First-principles data

compound	symmetry	system	theory	density of states within about 0.4 eV of the Fermi level [states/eV per atom]
CaAg2Ga2	P4/nmm	-	r2SCAN	0.416
delafossite PtCoO2	-	magnesium-on-platinum substitution, 1/7 substitution	HSE06	0.070